With SCAN+rVV10, we obtain for Zn2SnGeAs4 (space group Pc) (2 + 2 superlattice) (remark: doubtful: it includes the strain energy of another functional's geometry) a formation energy per atom of -0.16 eV per atom.
With OFR2, we obtain for MgCdZnHgSe4 (space group Pmm2) (1 + 1 superlattice) (remark: doubtful: it includes the strain energy of another functional's geometry) a formation energy per atom of -0.72 eV per atom.
With PBE0, we obtain for VCoNiSi3 (space group R3m) a calculated electronic band gap of 1.39 eV.
With DFT-r2SCAN, we obtain for ordered TiSi₀.₅Ge₀.₅ (space group Pmc2₁, no. 26) (1 + 1 superlattice) a V/N of 15.3 A^3/atom.
With rev-vdW-DF2, we obtain for L12 TiAl₃ a N(E) within ~0.4 eV of E_F of 0.568 states/eV per atom.
With DFT-PBEsol, we obtain for SrCuSi₂ (space group Cmcm, no. 63) a formation energy per atom of -0.41 eV per atom.
Calculations on Mn₂Co₄SiGe (space group P4/mmm, no. 123) (1 + 1 superlattice) with DFT-HSE06 (remark: doubtful: it includes the strain energy of another functional's geometry) yield a formation energy per atom of -0.31 eV per atom.
Calculations on PbSn₂S₂Se (space group Cmc2₁, no. 36) with DFT-r2SCAN yield a m_e* of 0.29 mₑ.
Calculations on Ti₄CoCuAl₄ (space group P4mm, no. 99) (2 + 2 superlattice) with EAM (force field) yield a V/N of 16.1 A^3/atom.
With DFT-PBEsol, we obtain for CaMg2S3 (space group P-3m1) a m_e* of 0.47 mₑ.
Calculations on LaScPd₂InGa (space group P2/c, no. 13) (2 + 2 superlattice) with DFT-r2SCAN yield a mass density of 7.558 g/cm³, an avg. NN distance r_NN of 2.749 angstrom, a unit-cell parameter a of 7.013 angstrom, a unit-cell parameter b of 9.213 angstrom, a lattice constant c of 7.906 angstrom and an interaxial angle β in the conventional cell of 90.45 °.
Calculations on Rb₂K₂ZnCdPbSn (space group Cm, no. 8) (1 + 1 superlattice) with DFT (LDA) (remark: doubtful: the gap is so narrow that the bands may be crossed or inverted) yield a calculated electronic band gap of 0.08 eV.